Computed values

With WC, we obtain for TlLi₂ICl₂ (I4̄2m, no. 121) a ΔEf of -1.46 eV/atom.

With DFT-HSE06, we obtain for a lithium substitutional on niobium (Li_Nb) in A15 Nb₃Te (on 1 of 24 sublattice sites) a DOS within ~0.4 eV of EF of 0.429 states/eV per atom.

With DFT-HSE06, we obtain for an indium substitutional on silver (In_Ag) in AgNCO (P2₁/m, no. 11) (on 1 of 8 sublattice sites) (remark: doubtful: it includes the strain energy of another functional's geometry) a ΔE_sub of -0.17 eV.

Calculations on ordered Cd₀.₈Hg₀.₂S₀.₆Te₀.₄ (Cm, no. 8) with PET-OMat-S (machine-learned potential) yield a VRH shear modulus G of 15.62 GPa, an E_VRH of 41.87 GPa, a νH of 0.341, a polycrystalline longitudinal sound velocity of 3.410 km/s, an aggregate shear-wave velocity VS of 1.677 km/s and a Debye temperature derived from elastic moduli of 180.5 K.

With DFT-HSE06, we obtain for a neutral Te vacancy (site 3 of 7) in Nb3WSeTe7 (Cm) (36-atom cell) a DOS within ~0.4 eV of EF of 0.609 states/eV per atom.

Calculations on H substituting for C (4-fold site) in Al8C3N4 (R-3m) (1 in 9) with r2SCAN+D3(BJ) yield a ΔE_sub of 1.37 eV.

With r2SCAN+D3(BJ), we obtain for a (100)-oriented TiZnBaSe₄ surface (P4/nbm, no. 125) (12.2 Å thick film) a specific surface energy of 0.34 J/m2.

With DFT-HSE06, we obtain for ZrTa5Ru8Ga2 (P2/m) a theoretical energy band gap of 0.00 eV.

With DFT-PBEsol, we obtain for a (010)-oriented ordered Mg₀.₂₅Cd₀.₂₅Zn₀.₅Se surface (Cm, no. 8) (4.1 Å thick film) a valence band maximum below the vacuum level of 5.91 eV.

With DFT-HSE06, we obtain for a (100)-oriented ordered GaP₀.₂As₀.₄Sb₀.₄ surface (I4̄m2, no. 119) (6.2 Å thick film) a valence band maximum below the vacuum level of 5.05 eV.

Calculations on a (101̄1)-oriented Ni₆Ta₇ surface (R3̄m, no. 166) (12.5 Å thick film) with EAM (force field) yield a specific surface energy of 2.20 J/m2.

With HISS, we obtain for a neutral tin monovacancy (V_Sn) in SnPdY (P31m, no. 157) (calculated in a cell of 27 atoms) a DOS within ~0.4 eV of EF of 0.371 states/eV per atom.

Calculations on a (101̄0)-oriented AlHf₂N MAX phase surface (13.7 Å thick film) with HSEsol (remark: doubtful: it includes the strain energy of another functional's geometry) yield a specific surface energy of 2.77 J/m2.

Calculations on a (311)-oriented L12 InNi₃ surface (4.4 Å thick film) with DFT-r2SCAN yield a total magnetic moment per atom of 0.32 Bohr magnetons per atom.

Calculations on CoNb₃ (Pm3̄n, no. 223) with WC yield a DOS within ~0.4 eV of EF of 1.043 states/eV per atom.

With DFT (LDA), we obtain for TiSiC₂ (P4̄m2, no. 115) (remark: doubtful: it includes the strain energy of another functional's geometry) a ΔEf of -0.04 eV/atom.